tetragonal BaInP (P4/nmm, tetragonal), Vac$_{Ba}$[0], 24-site supercell, all Δμ = 0 relative to the elemental phases
functional: HSE06 hybrid DFT
remark: doubtful: it includes the strain energy of another functional's geometry
formation energy E$_{f}$: 5.40 eV

cubic Ba$_{2}$TiFeO$_{6}$ (Fm$\bar{3}$m, cubic), Vac$_{Fe}$[0], 40-site supercell, all Δμ = 0 relative to the elemental phases
functional: vdW-DF-cx
remark: doubtful: it includes the strain energy of another functional's geometry
formation energy E$_{f}$: 6.37 eV

Sr2PtAuN (P4/mmm), neutral Sr vacancy, 30-atom cell, from the pure elements
functional: r2SCAN meta-GGA
formation energy E$_{f}$: 2.60 eV

Ti2CuAl (Pmmm), neutral Cu vacancy, 32-atom cell, from the pure elements
functional: SevenNet-l3i5 (machine-learned potential)
formation energy E$_{f}$: 1.50 eV

rhombohedral MgCd$_{3}$STe$_{3}$ (R3m, rhombohedral), Vac$_{Te}$[0] (next to 1 Cd and 3 Mg), 32-site supercell, all Δμ = 0 relative to the elemental phases
functional: MACE-MPA-0 (machine-learned potential)
formation energy E$_{f}$: 3.11 eV

rhombohedral Po$_{2}$Bi$_{2}$Se (R$\bar{3}$m, rhombohedral), Se$_{Bi}$[0], 35-site supercell, all Δμ = 0 relative to the elemental phases
functional: rVV10
formation energy E$_{f}$: 1.17 eV

orthorhombic Hf$_{2}$TiNbSi$_{8}$ (C222, orthorhombic), Vac$_{Si}$[0] (next to 2 Hf, 9 Si and 3 Ti), 36-site supercell, all Δμ = 0 relative to the elemental phases
functional: r2SCAN+SOC
remark: doubtful: it includes the strain energy of another functional's geometry
formation energy E$_{f}$: 2.11 eV

trigonal CaMg$_{8}$Y$_{3}$ (P3m1, trigonal), Vac$_{Y}$[0] (next to 3 Ca, 12 Mg and 1 Y), 36-site supercell, all Δμ = 0 relative to the elemental phases
functional: DFT-LDA
remark: doubtful: it includes the strain energy of another functional's geometry
formation energy E$_{f}$: 1.43 eV

hexagonal Y$_{6}$PtIn$_{2}$ (P$\bar{6}$2m, hexagonal), Pt$_{i}$[0], 27-site supercell, all Δμ = 0 relative to the elemental phases
functional: DFT (PBEsol)
formation energy E$_{f}$: -1.28 eV

trigonal V$_{3}$WAl$_{2}$C$_{2}$ (P3m1, trigonal), Va$_{W}$[0], 32-site supercell, all Δμ = 0 relative to the elemental phases
functional: r2SCAN+SOC
remark: doubtful: it includes the strain energy of another functional's geometry
formation energy E$_{f}$: 1.78 eV

trigonal In$_{6}$Ga$_{2}$Se$_{7}$S (P3m1, trigonal), In$_{i}$[0], 48-site supercell, all Δμ = 0 relative to the elemental phases
functional: MACE-MPA-0+D3(BJ) (machine-learned potential)
formation energy E$_{f}$: 0.30 eV

monoclinic RhAu$_{2}$Bi$_{4}$ (C2/m, monoclinic), Vac$_{Au}$[0] (next to 6 Bi and 2 Rh), 28-site supercell, all Δμ = 0 relative to the elemental phases
functional: r2SCAN meta-GGA
formation energy E$_{f}$: 0.47 eV

tetragonal Sr$_{4}$Au$_{2}$N (I4/mmm, tetragonal), Au$_{Sr}$[0] (14-fold site), 35-site supercell, all Δμ = 0 relative to the elemental phases
functional: r2SCAN meta-GGA
formation energy E$_{f}$: 0.84 eV

tetragonal Sc$_{2}$CuGa$_{2}$ (P4/mbm, tetragonal), Vac$_{Ga}$[0], 30-site supercell, all Δμ = 0 relative to the elemental phases
functional: SOGGA
remark: doubtful: it includes the strain energy of another functional's geometry
formation energy E$_{f}$: 2.23 eV

orthorhombic Ti$_{4}$SiN$_{2}$ (Cmcm, orthorhombic), Ti$_{Si}$[0], 42-site supercell, all Δμ = 0 relative to the elemental phases
functional: r2SCAN meta-GGA
formation energy E$_{f}$: 3.16 eV

monoclinic Zn$_{3}$Al$_{2}$Sn$_{3}$N$_{8}$ (Pm, monoclinic), Zn$_{i}$[0], 32-site supercell, all Δμ = 0 relative to the elemental phases
functional: HSE06 hybrid DFT
remark: doubtful: it includes the strain energy of another functional's geometry
formation energy E$_{f}$: 0.77 eV